DFT results

When monoclinic MnAcCsS$_{4}$ (space group P2$_{1}$/m) is calculated with r2SCAN+rVV10, the magnetic moment per atom is 0.00 μB per atom.
When monoclinic IrCuF$_{6}$ (space group C2/c) is calculated with DFT-r2SCAN, the magnetic moment per atom is 0.25 μB per atom.
We ran DFT-r2SCAN on tetragonal ZrMg$_{6}$Y (space group P4/mmm) and found that its magnetic moment per atom is 0.00 μB per atom.
We ran DFT-r2SCAN on tetragonal Ga$_{2}$ZnTi$_{9}$ (space group P4/mmm) and found that its magnetic moment per atom is 0.00 μB per atom.
When monoclinic Pd$_{3}$NiK$_{4}$O$_{8}$ (space group C2/m) is calculated with r2SCAN+U, the magnetic moment per atom is 0.00 μB per atom.
When triclinic CuEuP$_{2}$O$_{7}$ (space group P$\bar{1}$) is calculated with DFT-r2SCAN, the magnetic moment per atom is 0.55 μB per atom.
When orthorhombic Fe$_{4}$YSi (space group Cmmm) is calculated with DFT-r2SCAN, the magnetic moment per atom is 0.00 μB per atom.
When tetragonal Cu$_{4}$BaO$_{4}$ (space group P4/nbm) is calculated with r2SCAN+U, the magnetic moment per atom is 0.22 μB per atom.
We ran DFT-r2SCAN on Ni3CrS4 (space group P-43m) and found that its magnetic moment per atom is 0.23 μB per atom.
We ran r2SCAN+U on tetragonal Cr$_{2}$Ra$_{2}$CsF$_{11}$ (space group I4/mmm) and found that its magnetic moment per atom is 0.00 μB per atom.
We ran r2SCAN+rVV10 on Sc2OBr2 (space group C2/m) and found that its magnetic moment per atom is 0.00 μB per atom.
When tetragonal Ni$_{3}$Rb$_{4}$F$_{10}$ (space group I4/mmm) is calculated with r2SCAN+U, the magnetic moment per atom is 0.00 μB per atom.
We ran DFT-r2SCAN on AgCu2SiF8 (space group P-1) and found that its magnetic moment per atom is 0.08 μB per atom.
We ran DFT-r2SCAN on Na2CrVN4 (space group I-4) and found that its magnetic moment per atom is 0.12 μB per atom.
When tetragonal GaVHf (space group P4/nmm) is calculated with DFT-r2SCAN, the magnetic moment per atom is 0.00 μB per atom.
When monoclinic PaPbNa$_{2}$Cl$_{8}$ (space group P2/m) is calculated with r2SCAN+rVV10, the magnetic moment per atom is 0.08 μB per atom.
When monoclinic V$_{2}$MnS$_{6}$ (space group C2/m) is calculated with r2SCAN+rVV10, the magnetic moment per atom is 0.56 μB per atom.
We ran DFT-r2SCAN on cubic CuLiRb$_{2}$Cl$_{6}$ (space group Fm$\bar{3}$m) and found that its magnetic moment per atom is 0.00 μB per atom.
We ran DFT-r2SCAN on rhombohedral Hg$_{4}$Mg$_{2}$CeLa (space group R$\bar{3}$m) and found that its magnetic moment per atom is 0.00 μB per atom.
When monoclinic C$_{14}$H$_{12}$FeN$_{2}$O$_{6}$ (space group C2/c) is calculated with r2SCAN+rVV10, the magnetic moment per atom is 0.00 μB per atom.
When tetragonal Np$_{2}$SrNa$_{2}$O$_{7}$ (space group I4/mmm) is calculated with DFT-r2SCAN, the magnetic moment per atom is 0.00 μB per atom.
When rhombohedral NpPa$_{3}$Li$_{4}$Se$_{8}$ (space group R$\bar{3}$m) is calculated with DFT-r2SCAN, the magnetic moment per atom is 0.00 μB per atom.
We ran DFT-r2SCAN on tetragonal Pb$_{2}$Sc$_{4}$N (space group I4/mmm) and found that its magnetic moment per atom is 0.08 μB per atom.
When monoclinic CrIn$_{4}$Br$_{7}$ (space group C2/m) is calculated with r2SCAN+U+rVV10, the magnetic moment per atom is 0.27 μB per atom.
When rhombohedral Rb$_{2}$PaI$_{6}$O$_{18}$ (space group R$\bar{3}$) is calculated with DFT-r2SCAN, the magnetic moment per atom is 0.04 μB per atom.
We ran r2SCAN+U on VOF (space group C2) and found that its magnetic moment per atom is 0.67 μB per atom.
We ran r2SCAN+U+rVV10 on monoclinic MnYCl$_{6}$ (space group C2) and found that its magnetic moment per atom is 0.50 μB per atom.
We ran r2SCAN+rVV10 on triclinic VFrS$_{3}$ (space group P$\bar{1}$) and found that its magnetic moment per atom is 0.00 μB per atom.
We ran DFT-r2SCAN on Sc5Mo2 (space group I4/mmm) and found that its magnetic moment per atom is 0.00 μB per atom.
We ran r2SCAN+U on Mn2HfGe4O12 (space group P4/nbm) and found that its magnetic moment per atom is 0.00 μB per atom.
We ran DFT-r2SCAN on orthorhombic ThCrS$_{3}$ (space group Pnma) and found that its magnetic moment per atom is 0.00 μB per atom.
When tetragonal Rh$_{2}$CeP$_{2}$ (space group P4/nmm) is calculated with DFT-r2SCAN, the magnetic moment per atom is 0.00 μB per atom.